monoclinic ordered Ge₀.₂₅Si₀.₇₅O₂ (P2/m) ((001) biaxial strain, ε = +3%) was studied in HSE06@PBE, where its calculated E_g equals 5.32 eV.

Within PBE0, tetragonal B₂Ga₃N₅ (I4̄m2) ([001], [110] shear strain component = +1.5%) is found to have a calculated E_g of 5.02 eV.

tetragonal Pb₃STe₂ (I4/mmm) (chemically ordered, I4/mmm) was studied in PBEsol0, where its calculated E_g equals 1.20 eV.

orthorhombic AlGaMgO₄ (Imma) ((001) biaxial strain, ε = -1.5%) was studied in AM05, where its calculated E_g equals 4.08 eV.

Within DFT (LDA), trigonal N₄Nb₂TaTi (P3m1) ((0001) biaxial strain, ε = -1.5%) is found to have a calculated E_g of 0.00 eV.

Within HSEsol, orthorhombic BiLi₃O₄ (Pmn2₁) is found to have a calculated E_g of 2.76 eV.

diamond-cubic germanium (Fd3̄m) was studied in LAK, where its calculated E_g equals 0.18 eV.

nitratine (sodium nitrate) (R3̄c) ((0001) biaxial strain, ε = -0.75%) was studied in rSCAN, where its calculated E_g equals 3.50 eV.

Within PBE+D3, tetragonal ordered Mg₀.₅Zn₀.₂₅Cd₀.₂₅O (P4̄m2) (+2% axial strain along [110] at fixed cross-section) is found to have a calculated E_g of 1.41 eV.

Within r²SCAN+rVV10, tetragonal LaLiO₄V (P4/nmm) (spin polarization neglected) is found to have a calculated E_g of 0.00 eV.

Within DFT-HSE06, orthorhombic ordered Hf₀.₂₅Ti₀.₇₅O₂ (Cmmm) is found to have a calculated E_g of 3.46 eV.

Within DFT-PBE, rhombohedral F₆NiW (R3̄) (remark: doubtful: the gap is so narrow that the bands may be crossed or inverted) is found to have a calculated E_g of 0.04 eV.